First-principles data

PET-OMat-S (machine-learned potential) run on Zr3Ni2PdAl3 in No. 189 finished: E_f = -0.7 eV atom⁻¹
MACE-MPA-0 (machine-learned potential) run on BaSrHgSn in No. 216, Si dopant on a Sn site (Si_Sn), 1 in 8 finished: substitution energy E_sub = 0.9 eV
r²SCAN+D3(BJ)-ATM+SOC run on Ti3NbC2N2 in No. 160, S dopant on a C site (S_C) (next to 6 Ti), 1 in 8 finished: mean density of states in a window of roughly ±0.4 eV centred on EF = 0.356 states/eV per atom
r²SCAN+SOC run on (110)-oriented Nb5Cu surface in No. 123, 4.7 Å film (remark: doubtful: it includes the strain energy of another functional's geometry) finished: surface energy σ = 2.3 J/m²
PBEsol run on Cd4Zn2S3Te3 in P3m1, neutral Cd interstitial, 36-atom cell, from the pure elements finished: energy of formation = 1.8 eV
HSE06 run on Zr2RuGa3 in P63/mmc, (10-10) surface, 9.0 Å film finished: mean density of states in a window of roughly ±0.2 eV centred on EF = 0.617 states/eV per atom
PET-OMat-S (machine-learned potential) run on Hf6FeCo2N6 in Fmmm finished: mean atomic volume = 12 Å^3/atom
r²SCAN run on La2Ga2Sn in No. 127 finished: mean density of states in a window of roughly ±0.4 eV centred on EF = 0.526 states/eV per atom
HSE06+D3(BJ) run on laitakarite (Bi4Se3) in R-3m, O substituting for Se (3-fold site), 1 in 12 finished: theoretical occupied-unoccupied gap = 0.000 eV
r²SCAN+D3(BJ)-ATM run on (11-20)-oriented scandium monoxide surface in No. 166, 9.8 Å film finished: vacuum work function = 2.7 eV
r²SCAN run on K2NaH3Cl6 in No. 12 finished: mean atomic volume = 28 Å^3/atom
WC run on (101)-oriented AuAlS2 surface in No. 84, 16.7 Å film finished: electron affinity = 3.3 eV
optB88-vdW run on strontium thiogallate in No. 66, As dopant on a S site (As_S) (site 1 of 2), 1 in 32 finished: theoretical largest gap near EF = 1.829 eV, theoretical occupied-unoccupied gap = 0.331 eV; vs experiment: undoped SrGa2S4 (orthorhombic, Fddd): band gap = 4.4 eV
r²SCAN+D3(BJ) run on ZrTa2Pt2Se10 in No. 156, neutral Pt vacancy (V_Pt) (site 1 of 2), 45-atom cell finished: mean outward displacement of first-shell atoms from the defect site = -0.186 Å, maximum host-atom displacement = 0.624 Å
HSE06 run on (010)-oriented Y6N5F surface in No. 12, 10.3 Å film finished: theoretical electronic band gap = 0.0 eV
HISS run on KLiO in Cmce, (110) surface, 12.8 Å film finished: ionization potential = 3.8 eV
SevenNet-l3i5+D3(BJ) (machine-learned potential) run on MgZrSe2 in P63/mmc finished: E_f = -1.3 eV atom⁻¹
r²SCAN run on Sr6Te5Se in No. 12 (remark: doubtful) finished: me* = 0.36 mₑ
PBEsol run on Ta2NbMo5 in No. 139 finished: E_f = -0.2 eV atom⁻¹
HSEsol run on MgNi2O4 in Cmcm, Ge substituting for Ni, 1 in 12 finished: total magnetic moment per cell = 12 μB, maximum site-projected spin moment = 1.623 μB
HSE06 run on (010)-oriented MnAl2 surface in No. 70, 5.9 Å film (remark: doubtful) finished: vacuum work function = 4.7 eV
HSE06 run on Li2Tl in No. 63, Cd dopant on a Tl site (Cd_Tl), 1 in 12 finished: mean density of states in a window of roughly ±0.4 eV centred on EF = 0.260 states/eV per atom
r²SCAN run on Pb4SnSSe4 in No. 160, P dopant on a S site (P_S), 1 in 4 (remark: doubtful) finished: substitution energy E_sub = 1.5 eV
r²SCAN run on BaGa4Al3 in No. 123 finished: mean density of states in a window of roughly ±0.4 eV centred on EF = 0.269 states/eV per atom